DFT results

With DFT-r2SCAN, we obtain for the (001) surface of Ti2AlO5 in Cmcm (19.3 Å film) a surface energy of 1.63 J/m². Calculations on the (0001) CsMo3S3 surface in P63/m (8.8 Å thick) with DFT (LDA) (remark: doubtful: it includes the strain energy of another functional's geometry) yield a surface energy of 1.08 J/m². With DFT-PBEsol, we obtain for the (11-20) ScVO3 surface in R-3 (5.1 Å thick) a surface energy of 1.39 J/m². With DFT-r2SCAN, we obtain for the (100) Ta8Ag surface in I4/mmm (9.6 Å thick) a surface energy of 3.24 J/m². Calculations on the (110) surface of NiCu2Zn3 in P4/mmm (5.6 Å film) with DFT-PBEsol yield a surface energy of 1.59 J/m². With PET-OMat-S+D3(BJ) (machine-learned potential), we obtain for the (010) ordered CdS0.2Te0.8 surface in Cm (4.5 Å thick) a surface energy of 0.33 J/m². Calculations on the (100) Pt4Pd3Sb surface in I4/mmm (7.9 Å thick) with DFT-HSE06 (remark: doubtful: it includes the strain energy of another functional's geometry) yield a surface energy of 1.55 J/m². Calculations on the (001) surface of SrSeO4 in P21/c (10.4 Å film) with DFT-r2SCAN yield a surface energy of 0.43 J/m². Calculations on the (110) surface of ThAu2In in Fm-3m (5.0 Å film) with PET-OMat-S (machine-learned potential) yield a surface energy of 0.93 J/m². Calculations on the (110) Cs2NbBr2I4 surface in C2/m (13.6 Å thick) with DFT-r2SCAN yield a surface energy of 0.10 J/m². Calculations on the (311) surface of Ni in Fm-3m (11.5 Å film) with DFT (LDA) (remark: doubtful: it includes the strain energy of another functional's geometry) yield a surface energy of 2.97 J/m². Experiment gives Ni (Fm-3m) a mean surface energy of 1.9 J/m² (at high temperature, weighted wire creep). With DFT-HSE06, we obtain for the (100) ordered Mg0.4Zn0.6S surface in I-4m2 (5.8 Å thick) a surface energy of 0.56 J/m². Calculations on the (11-20) surface of MgZn3SSe3 in P3m1 (7.9 Å film) with DFT-HSE06 yield a surface energy of 0.33 J/m². With DFT (LDA), we obtain for the (110) Ti4Ta4W3 surface in C2/m (8.9 Å thick) (remark: doubtful: it includes the strain energy of another functional's geometry) a surface energy of 2.96 J/m². With PET-OMat-S (machine-learned potential), we obtain for the (110) Pb5SSe2Te2 surface in I4mm (8.8 Å thick) a surface energy of 0.17 J/m². Calculations on the (10-10) Hf6GeAs2 surface in P-62m (12.4 Å thick) with PET-OMat-S (machine-learned potential) yield a surface energy of 1.45 J/m². Calculations on the (010) Ba3TcO6 surface in C2/m (9.0 Å thick) with MACE-MPA-0 (machine-learned potential) yield a surface energy of 0.74 J/m². With MACE-MPA-0 (machine-learned potential), we obtain for the (10-10) surface of Hf2Ni4ZnIn in P-3m1 (3.6 Å film) a surface energy of 2.23 J/m². With SCAN+rVV10, we obtain for the (100) Ti2Ta2Zn surface in Fmmm (6.9 Å thick) (remark: doubtful: it includes the strain energy of another functional's geometry) a surface energy of 2.39 J/m². With DFT-PBEsol, we obtain for the (100) LaPtAuSi2 surface in P4/nmm (12.9 Å thick) a surface energy of 1.46 J/m². With DFT-PBEsol, we obtain for the (100) surface of Ru2Ir3Co2 in C2/m (13.0 Å film) a surface energy of 2.85 J/m². Calculations on the (110) surface of Sr4ZnIn3 in P4/mmm (5.6 Å film) with DFT (LDA) (remark: doubtful: it includes the strain energy of another functional's geometry) yield a surface energy of 0.73 J/m². With DFT-HSE06, we obtain for the (110) ScZrP2 surface in P4/mmm (10.5 Å thick) (remark: doubtful: it includes the strain energy of another functional's geometry) a surface energy of 0.78 J/m². With HSE12s, we obtain for the (110) VRh3Ga2 surface in P4/mmm (6.0 Å thick) (remark: doubtful: it includes the strain energy of another functional's geometry) a surface energy of 1.90 J/m². Calculations on the (110) VNi surface in P4/mmm (8.8 Å thick) with DFT-r2SCAN yield a surface energy of 2.93 J/m². Calculations on the (010) Ti3InN surface in C2/m (8.3 Å thick) with DFT-PBEsol yield a surface energy of 1.82 J/m². With DFT-r2SCAN, we obtain for the (001) LiCrGe2O6 surface in C2/c (5.1 Å thick) a surface energy of 1.45 J/m². Calculations on the (110) RbLiZnO2 surface in C2/m (12.7 Å thick) with DFT-HSE06 yield a surface energy of 0.79 J/m². With DFT-HSE06, we obtain for the (010) surface of SrH2PbO2Br2 in Cm (10.1 Å film) a surface energy of 0.38 J/m². Calculations on the (100) Mg3IrCu surface in Cmcm (4.4 Å thick) with PET-OMAD-S (machine-learned potential) yield a surface energy of 0.99 J/m². With r2SCAN+D3(BJ), we obtain for the (11-20) CaGeSeO6 surface in P312 (4.9 Å thick) a surface energy of 1.03 J/m². Calculations on the (010) LaNi2Zn5 surface in Immm (7.2 Å thick) with BLYP (remark: doubtful: it includes the strain energy of another functional's geometry) yield a surface energy of 1.16 J/m².